Computed values

[r²SCAN+rVV10] K4AgU3S8 (R-3m, No. 166): magnitude of the U spin magnetic moment with spin-orbit coupling = 2.02 μ_B, total spin magnetic moment with spin-orbit coupling = 6.65 μB per formula unit
[GW (G0W0 from r²SCAN)] Ge3Te2Se (P3m1, No. 156): calculated electronic band gap = 0.7 eV